Calculated properties

DFT-r2SCAN run on unterminated amorphous HfO2, recoil ejection of O from the surface, outward normal impulse on the oxygen atom, bound to the surface via 4 hafnium neighbors and recessed 2.20 Å from the highest atom, 1.19 nm² simulation cell at 0 K (remark: a learned potential made the glass; on a coarse k-mesh that may miss the band edges) finished: theoretical Eg (slab, before recoil) = 4.30 eV